Calculated properties

SrIrSb [C2/m] | r2SCAN+rVV10 | unscreened free-electron (Drude) plasma energy 2.38 eV | smallest eigenvalue of the unscreened plasma frequency tensor 2.13 eV | first (lowest) plasmon energy 12.41 eV | −ε1/ε2 at 633 nm 0.02 | opaque-surface solar absorptance α_sol 54 % | visible transmittance T_vis at a film thickness of 10 nm 35 %